DFT results

Hg3STe2(1 0 0) [Imm2], 6.7 Å film
functional: LDA
surface energy: 0.29 J/m2

Ti3CN2 [Cmcm], (001) surface, 8.5 Å film
functional: MACE-MPA-0 (machine-learned potential)
surface energy: 1.76 J/m2

CsAsF4 [C2], (100) surface, 7.6 Å film
functional: r2SCAN+SOC
remark: doubtful: it includes the strain energy of another functional's geometry
surface energy: 0.09 J/m2

Hf2ZnN [R-3m], (11-20) surface, 4.8 Å film
functional: MACE-MPA-0 (machine-learned potential)
surface energy: 1.77 J/m2

LaTiIr2Ga(1 0 0) [I-4m2], 8.1 Å film
functional: PET-OMat-S (machine-learned potential)
surface energy: 1.29 J/m2

SrAuP(11-20) [P-6m2], 10.6 Å film
functional: r²SCAN
surface energy: 0.86 J/m2

PoSe3 [Im-3m], (001) surface, 14.7 Å film
functional: WC
remark: doubtful: it includes the strain energy of another functional's geometry
surface energy: 0.30 J/m2

Ta2RuFe3 [P63/mmc], (10-10) surface, 12.4 Å film
functional: PBEsol
remark: doubtful
surface energy: 3.25 J/m2

Ag3Sn [I4/mmm], (100) surface, 6.3 Å film
functional: MS0
remark: doubtful: it includes the strain energy of another functional's geometry
surface energy: 0.86 J/m2

SrCu3Ge2(1 1 0) [C2/m], 3.9 Å film
functional: r²SCAN
surface energy: 1.08 J/m2

TaRhP(0 1 0) [Pnma], 5.6 Å film
functional: HSE06
remark: doubtful: it includes the strain energy of another functional's geometry
surface energy: 2.37 J/m2

VS (vanadium monosulfide) [P-6m2], (11-20) face, 9.3 Å film
functional: LDA
remark: doubtful: it includes the strain energy of another functional's geometry
surface energy: 1.92 J/m2